Calculated properties

SiCl2F2* → SiClF2* + Cl* on Si-terminated HfSi(210) (b < c < a) by harmonic transition-state theory on r2SCAN+rVV10//rev-vdW-DF2 (remark: the same calculation in rev-vdW-DF2 missed its lab check on barriers; DFT didn't follow the whole path) -> log10 of the forward rate constant in s⁻¹ (200 °C) 8.8, log10 of the forward rate constant in s⁻¹ (300 °C) 9.4, log10 of the forward rate constant in s⁻¹ (400 °C) 9.8, log10 of the backward rate constant in s⁻¹ (300 °C, per site at unit coverages) -5.5, log10 of the reaction probability per collision from the gas (300 °C) -2.0
interstitial oxygen close to the interface of a-HfO2 on 1L MoS2, 0.1 Å into the monolayer MoS2 from interface 1, bonded to 1 S at charge 0, bonded to 1 H + 1 Hf at charge -2 by r2SCAN+rVV10 (remark: one site in one model; the defect moves or rebonds away from this site; the same calculation in HSE06 missed its lab check) -> transition level above valence band of monolayer MoS2 (0/-2) 1.15 eV
α-cristobalite SiO2(101) with a single-silanol density of 4.9 nm⁻², band of the antisymmetric deformation of CH3 bonded to Si (6 modes per cell) at the reacting site before the step O-SiMe3* + SiCl4 → O-SiCl3* + SiMe3Cl (earlier: SiMe3(NMe2) binds at O-H and loses NMe2 as HNMe2), slab model with a cell area of 1.6 nm² by HSE06-D3(BJ) (remark: not checked against measurements) -> infrared intensity (per cell, field normal to the surface) 10 km/mol
Hf on Si's site near the interface of Hf0.5Zr0.5O2/SiO2 on Si(001), in Hf0.5Zr0.5O2 (amorphous), distance 0.1 Å to the first SiO2–Hf0.5Zr0.5O2 boundary, interface 2, site with 4-fold oxygen coordination by HSE06 (remark: one site in one model) -> net spin moment (charge state 0) 0.00 μB, length of the Hf atom's shortest bond, to O (charge state 0) 1.908 Å, intrinsic atomic orbital (IAO) charge of the Hf atom (charge state 0) 1.59 e
amorphous In-Ga-Zn oxide (In:Ga:Zn = 4:1:1), In atom (bonded to 5 O and 1 H; to 5 O without the defect; 2.29 Å from the defect) at an O vacancy holding one H (charge -1; as H on metal; the missing O was bonded to 3 In; nearest metals In at 2.0 Å, In at 2.1 Å, In at 2.3 Å, In at 3.1 Å and In at 3.3 Å) by LAK on r2SCAN geometries (remark: such values missed their lab check, which had only other elements; a learned potential made the glass; metals trap two of the electrons, and in HSE06 such forms are almost never as stable as charge +1; includes a lasting rearrangement of the glass) -> quadrupole coupling C_Q of ¹¹⁵In 221 MHz
BN, recoiling N atom, hexagonal BN structure, bonded to 3 B, 192-atom cell at 0 K, at r2SCAN+rVV10's lattice, kicked along [0.16 -1 0.84 0.47], 60° from pointing at a bonded neighbour, on a line that passes 1.0 Å from the N atom 4.2 Å ahead by r2SCAN molecular dynamics -> farthest excursion of the struck atom (after a recoil of 11.9 eV) 1.43 Å, farthest excursion of the struck atom (after a recoil of 14.3 eV) 1.63 Å, farthest excursion of the struck atom (after a recoil of 17.2 eV) 1.87 Å, farthest excursion of the struck atom (after a recoil of 20.6 eV) 2.17 Å, farthest excursion of the struck atom (after a recoil of 22.6 eV) 2.46 Å, farthest excursion of the struck atom (after a recoil of 24.8 eV) 4.05 Å
N on C's site with added H near the interface of nitrided SiO2 on the polar faces of 4H-SiC, 3.8 Å into the 4H-SiC from interface 1, the Si face, (0001), of 4H-SiC against nitrided SiO2 by HISS (remark: one site in one model; not checked against measurements) -> passivation reaction energy (negative if exothermic) exchanging atoms with H2 molecules (Fermi level at mid-gap of 4H-SiC) 1.91 eV
amorphous ternary oxide containing gallium and zinc in a mole ratio of 2 to 1, Ga atom (bonded to 4 O; 3.76 Å from the defect) at interstitial H (charge +1; as a hydroxyl; nearest metals Ga at 2.3 Å, Ga at 2.4 Å, Ga at 2.6 Å, Zn at 2.6 Å and Zn at 3.0 Å) by HSE06 on r2SCAN geometries (remark: such values missed their lab check; a learned potential made the glass) -> quadrupole coupling C_Q of ⁷¹Ga 18.1 MHz
reaction Co(iPr-dad)2* → Co(CH3CH(CH3)NCHCNCH(CH3)CH3)(iPr-dad)* + H* on Co/Si-terminated CoSi(100) precovered with 1.9 N(CH3)2 per nm², 1.56 nm² cell, iPr-dad: 1,4-diisopropyl-1,4-diazabutadiene by r2SCAN+rVV10//rev-vdW-DF2 (remark: the same calculation in rev-vdW-DF2 missed its lab check on clean surfaces' barriers; the energy of spin polarization is rev-vdW-DF2's; any barrier to entering the layer is left out; the slab's lower magnetic state isn't used) -> energy of the transition state relative to the gas-phase reactant -0.60 eV
4H-SiC [P63mc], Al on Si's site next to Be on Si's site, in its lowest form at each charge by HSE06 (remark: the spin is unsure; its two charges lie on unlike sites or axes; not checked against measurements) -> transition level above valence band (0/-1) 0.31 eV, pressure coefficient of the transition level's height above the valence band (0/-1) 1 meV/GPa, pressure coefficient of the transition level's depth below the conduction band (0/-1) 1 meV/GPa
ferroelectric LiTaO3 [R3c], Re on Ta's site by DD-RSH-CAM (remark: spin-orbit coupling matters here, and is left out; less sure for a partly filled d or f shell) -> transition level above valence band (+2/+1) 3.33 eV, transition level below conduction band (+2/+1) 3.21 eV
hexagonal Ru [#194], cleavage through a sheet of interstitial H in the (0001) plane, H areal density 7.9 nm⁻², i.e. 1 per 2 in-plane primitive cells, uncharged cell, interlayer spacing 2.13 Å at the cut by r2SCAN -> traction (at a rigid opening of 2.2 Å) 4.81 GPa
monoclinic Ga2O3(010) surface [#12], β-gallia-type structure, axes b < c < a, β = 104°, 13.7 Å slab, relaxed in the 1×1 cell, a cut that shares one atomic plane's atoms between the two sides, with Ga and O outermost on both sides by r2SCAN (remark: a lower structure may be missing; may depend on the slab's thickness; the clean faces are a reconstruction, which may need heat to form; on a k-mesh that may miss the band edges) -> calculated band gap of the slab (with its surface states) 2.59 eV
monoclinic HfO2 [P21/c], As on Hf's site, charge +1, no free-carrier scattering, averaged over directions by r2SCAN + T-matrix and Boltzmann transport (remark: this method missed its lab check on dopants that give free carriers; the defect's scattering is probably a little low; the host's anharmonic force constants fit less well than usual) -> threshold defect concentration (lowering the lattice thermal conductivity at 300 K by 10%) 5.9e+19 cm⁻³, threshold defect concentration (lowering the lattice thermal conductivity at 300 K by 50%) 9.7e+20 cm⁻³
theta-Al2O3 [#12], N(O)–v(Al) center, charge +3, spin 1/2, on the Al site with 4 O at a mean 1.77 Å and the O site with 3 Al at a mean 1.83 Å, about Cs symmetry, nucleus: Al with 4 O at 1.74 to 1.89 Å, 2.86 Å from the atom with the most spin, mean of 2 alike by r2SCAN on HSE06 geometries (remark: the isotropic part lacks core polarization) -> isotropic ²⁷Al hyperfine coupling a -2.31 MHz, axial ²⁷Al hyperfine coupling b (A∥ = a + 2b) 0.81 MHz
Cd adatom on free-standing 1L 1H-WS2 with a V_W + 3V_S defect complex of adjacent sites, cut from the upper face by HSE06+rVV10 on r2SCAN+rVV10 geometries (remark: not checked against measurements; leaving the opening costs more) -> barrier to pass through the sheet from where it lands (from above) 0.47 eV, barrier to pass through the sheet from where it lands (from below) 0.48 eV